Q: What does PBE0-D3(BJ)/SMD//B3LYP-D4 give for the reaction SiF₃-SiH(SiH₃)₂ + F⁻ (Si-Si cleavage, aqueous, Si cluster model) (microsolvated by 3 extra waters, 1 mol/L etchant, associative route) (remark: this method missed its lab check; in ωB97M-V/SMD it lies below a neighboring minimum, so is no barrier from that side)?
A: The Gibbs free energy change at 25 °C from the separated reactants to transition state 4 (in which 2 H transfers occur) is 6.8 kJ mol⁻¹.

Q: What does DFT (r2SCAN) give for amorphous Ir₄₅Ta₅₅ with one Ir atom replaced by Bi (mean across local environments, one per site) (remark: not checked against measurements; a learned potential made the glass; only 1 site gave a value; sites were chosen for an easy hop of the host's atom)?
A: The binding energy of the solute–V_Ir pair at neighbouring sites (positive = bound) is 0.32 eV and the vacancy-mediated migration barrier into an adjacent Ir vacancy is 0.31 eV.

Task: estimate the r2SCAN+rVV10 result for the band of the umbrella of CH3 bonded to Si (3 modes per cell) at the reacting site after the step SiMe3(NMe2) → SiMe3* + NMe2* on bare (101̄0) surface of GaN (slab model with a cell area of 1.0 nm²) (remark: the product may have lower forms).
Answer: minimum harmonic wavenumber among the band's modes 1245 cm⁻¹, ν̃_harm of the band's highest-wavenumber component 1269 cm⁻¹, harmonic wavenumber for polarization perpendicular to the surface 1269 cm⁻¹ and IR frequency in the harmonic approximation, with the E-field along the surface 1251 cm⁻¹

Q: What does LAK on r2SCAN geometries give for Ge:Ti (Fd-3m, [Ti] = 3.4×10²⁰ cm⁻³, 0.781% of Ge sites) (periodic neutral impurities, r2SCAN lattice of the undoped host, spin-orbit coupling neglected, conduction band minimum taken at the L point) (remark: the same calculation in HSE06 missed its lab check; other states lie between the host-like edges)?
A: The theoretical Eg(doped) − Eg(undoped), taken between host-like band edges is 0.099 eV.

Task: estimate the ωB97X-D3(BJ) result for gaseous ScCl2(OtBu)⁺ (doublet, cation of: (tert-butoxo)dichloroscandium).
Answer: Sc(center)–Cl(ligand) distance 2.226 Å, r(Sc-O) 2.008 Å, Cl–Sc–Cl angle 121 deg, smallest Cl–Sc–O bond angle 106 deg and maximum Cl–Sc–O valence angle 109 deg

Task: estimate the PBEsol ΔSCF on r2SCAN+rVV10 geometries result for a surface Pd atom (bonded to H and 9 Pd; 0.1 Å above the adsorbate-free surface's top heavy atom; one of 2 alike) beside reacted SiHCl3 (split into Cl3Si (on Pd) and H (on Pd)) on bare Pd(111) (coverage 0.95 per nm²) (remark: its lab check passed, but had no case like this; other products may be lower).
Answer: Pd 3d5/2 binding energy (referenced to the Fermi level, calibrated to one measured line) 335.03 eV and Pd 3d5/2 binding energy shift relative to the substrate peak -0.05 eV

Task: estimate the PBEsol ΔSCF on r2SCAN+rVV10 geometries result for a C atom (in C4H10GaO; bonded to 2 H, O and C) of the adsorbed product of the step O-GaEt2* + N2O → O-GaEt(OEt)* + N2 (earlier: GaEt3 binds at O-H and loses Et as C2H6) on hydroxylated β-Ga2O3(010), with 5.8 terminal OH and 5.8 bridging OH per nm² (coverage 0.73 per nm²) (remark: not checked against measurements; the product may have lower forms).
Answer: C 1s BE shift from TEGa vapor (reference atom: C bonded to 3 H and C) 0.90 eV

Task: estimate the DFT (r2SCAN) result for a Ga atom (neighbours O at 1.81, 1.84, 1.90 and 1.91 Å; nearest metal Ga at 2.80 Å; 4.74 Å from the defect) at an O vacancy with one H 4.1 Å away (charge 0; as H on metal; the missing O was bonded to 1 In and 2 Ga; the metals nearest to the vacant site are In at 1.7 Å, Ga at 2.3 Å, Zn at 2.3 Å, Zn at 3.8 Å and Ga at 3.8 Å) in low-density non-crystalline InGaZnO₄ (mass density 4.75 g/cm³) (remark: not checked against measurements; a learned potential made the glass; this method's Ga and In couplings were 30 to 70% too small in two measured radicals; the isotropic part lacks core polarization; this form is never the stable one in HSE06).
Answer: A_iso(⁶⁹Ga) 93.0 MHz, ⁶⁹Ga principal hyperfine coupling (smallest in magnitude) 88.0 MHz, intermediate-magnitude ⁶⁹Ga A-tensor principal component 89.0 MHz and ⁶⁹Ga HFC tensor principal value of greatest magnitude 100 MHz

Task: estimate the binary-encounter-Bethe (BEB) theory on G0W0 levels//ωB97X-D3(BJ) result for gaseous NSi2H6 (name: disilylaminyl radical) (remark: not checked against measurements).
Answer: total electron-impact ionization cross section at 100 eV 10.1 Å², total electron-impact ionization cross section at 200 eV 7.65 Å², total electron-impact ionization cross section at 500 eV 4.32 Å² and total electron-impact ionization cross section at 1000 eV 2.58 Å²

Q: What does rev-vdW-DF2 give for the band of the scissor of CH2 bonded to two Mo and N (one mode per cell) at the reacting site after the step NMe2* → MeN=CH2* + H* (earlier: NMe2 is adsorbed alone) on pristine Mo(110) (slab model with a cell area of 1.1 nm²) (remark: not checked against measurements; the product may have lower forms)?
A: The infrared band strength per cell for out-of-plane polarisation is 2.3 km/mol.

Q: What does r2SCAN with semicore states give for an O atom (bonded to 1 In and 2 Ga at 1.81 to 2.28 Å) (the lower in coupling of 2 such) in amorphous In-Ga mixed oxide with a molar In-to-Ga ratio of 1:2 (defect-free quenched configuration #8) (remark: such values missed their lab check; a learned potential made the glass)?
A: The ¹⁷O NMR quadrupolar coupling parameter C_Q is 4.71 MHz.

Q: What does PBEsol ΔSCF on r2SCAN+rVV10 geometries give for a Ta atom (bonded to 5 F, and to O of the surface) of intact adsorbed TaF5 on α-cristobalite SiO₂(101) surface with 2.4 OSi(CH3)3 and 2.4 OH groups per nm² (surface coverage 0.61 nm⁻²) (remark: not checked against measurements; one of several forms of this termination; less sure, as electrons probably drifted into a level that the hole pulls down; less sure for a transition metal in a compound)?
A: The Ta 4f7/2 binding energy shift relative to Ta bonded to 5 F in gas-phase TaF₅ is -2.29 eV.

Q: What does DFT (r2SCAN) give for Pca2₁ Hf₀.₅Zr₀.₅O₂ with Sc on 9.38% and V on 9.38% of the cation sites (no applied stress, one quasirandom Hf₁₃Zr₁₃Sc₃V₃O₆₄ supercell, lowest-energy route found for polarity inversion of 32 f.u., path unconstrained) (remark: not checked against measurements)?
A: The ferroelectric switching barrier is 11.3 meV per formula unit.

Q: What does ωB97M-V//r2SCAN+rVV10 give for Si₂H₆ at the clean hexagonal La₂O₃(0001) surface (coverage 0.83 per nm², reacted: split into SiH3 (on O) and SiH3 (on La), 1 Si-Si bond opened) (remark: not checked against measurements; other products may be lower)?
A: The E_ads for reactive adsorption from the gas phase (negative if exothermic) is -1.13 eV.

Task: estimate the DFT (r2SCAN) result for the 13 non-hydroxyl O atoms (those within 4 Å of the defect) at interstitial H (charge +1; as a hydroxyl; nearest metals Ga at 2.5 Å, Ga at 2.6 Å, Ga at 2.6 Å, Ga at 3.1 Å and Ga at 3.2 Å) in amorphous indium gallium zinc oxide with an atomic ratio of In:Ga:Zn = 1:4:1 (remark: not checked against measurements; a learned potential made the glass; without the cell's charged background, about 0.2 eV higher per unit of positive charge).
Answer: average initial-state O 1s BE shift vs. the same atoms in the defect-free cell 0.11 eV

Task: estimate the hybrid DFT (HSE06) result for the (Ga_Zr + V_O) complex in monoclinic zirconium(IV) oxide (charge +2, spin 1/2, on the O site with 3 Zr at a mean 2.09 Å, about C1 symmetry, nucleus: Zr with 7 O at 2.04 to 2.30 Å, 4.47 Å from the atom with the most spin) (remark: the isotropic part is numerically unsure by about 3 MHz; the isotropic part lacks core polarization).
Answer: ⁹¹Zr isotropic hyperfine coupling constant -1.31 MHz

Q: What does HSE06 ΔSCF on r2SCAN geometries give for the (Bi_Si + Se_Si) complex in elemental silicon (charge +1, atom: Se with 3 Si at 2.41 Å and 1 Bi at 3.21 Å, part of the defect) (remark: such values missed their lab check, which had only other elements; one k-point can split like atoms by about 0.3 eV; less sure, as charge may have moved towards the hole)?
A: The Se 3d BE shift referenced to the selenium-on-silicon defect with charge 0 is 0.15 eV.

Q: What does DFT (PBEsol) give for the band of the Si-O stretch of O bonded to Hf and Si (one mode per cell) at the reacting site after the step O-H* + SiCl4 → O-SiCl3* + HCl on hydroxylated monoclinic HfO₂(1̄11) slab carrying 2.3 bridging and 2.3 terminal OH groups per square nanometer (slab model with a cell area of 1.3 nm²) (remark: not checked against measurements; the product may have lower forms)?
A: The infrared band strength per cell for out-of-plane polarisation is 64 km/mol.

Task: estimate the binary-encounter-Bethe (BEB) theory on G0W0 levels//ωB97X-D3(BJ) result for gaseous SbMe2(OiPr) (name: isopropoxodimethylantimony) (remark: not checked against measurements).
Answer: electron impact energy at maximum σ_ion 70 eV

Task: estimate the RPBE//rev-vdW-DF2 result for H₂ on Al-terminated Al₃Ta(110) with 3.6 preadsorbed N(CH₃)₂ per nm² (periodic surface cell of 1.4 square nanometres) (remark: the same calculation in rev-vdW-DF2 missed its lab check on clean surfaces).
Answer: binding energy to the surface (negative if bound) 0.00 eV and adsorption energy penalty vs. the clean surface (positive = weaker binding) -0.01 eV

Task: estimate the optB86b-vdW on r2SCAN geometries result for Ag solute in hafnium(IV) carbide in Fm3̄m (chemical potentials bounded by the elemental phases or spontaneous vacancy formation, competing compounds not considered) (remark: the same calculation in r2SCAN missed its lab check; this route is in doubt).
Answer: equilibrium activation energy Q for diffusion via Hf vacancies in the Hf-rich limit, measured from its lowest-energy site 14.83 eV and equilibrium Ea for Hf-vacancy-assisted diffusion from the ground-state site, C-rich 10.58 eV

Q: What does RPBE//rev-vdW-DF2 give for the reaction Al(CH3)* → Al* + CH3* on Al-terminated Al3Ti(110) precovered with 10.7 C per nm² (periodic surface cell of 1.4 square nanometres) (remark: the layer has a lower arrangement that the search missed; the saddle has no imaginary mode on a rigid slab; the surface itself rearranges; may include a further rebuilding of the surface)?
A: The ΔEa,app (covered − clean), with gas-phase reference states is -1.69 eV.

Q: What does PBE0-D3(BJ)/SMD//B3LYP-D4 with no outer waters give for the aqueous conversion of [Bi(C2H3O2)(OH)(H2O)4]⁺ (pentagonal pyramidal, singlet, ligand bound by 1 carboxyl O) to [Bi(C2H3O2)(OH)(H2O)2]⁺ (square pyramidal, singlet, ligand bound by 2 carboxyl O) (balanced by liquid water; ligand, in any protonation state: acetate) (remark: not checked against measurements)?
A: The standard Gibbs energy change (ΔG°, 25 °C) is -9.6 kJ mol⁻¹.

Q: What does HISS give for Cl_i in a-In-Zn-O (In:Zn = 2:1) (site where it sits as a chloride ion in charge state -1, Cl bonded to Zn at 2.23 Å and In at 2.79 Å, EF at the CBM, relative to ½Cl₂) (remark: a learned potential made the glass; not checked against measurements; one site in one model)?
A: The formation energy at charge -1 is -1.21 eV.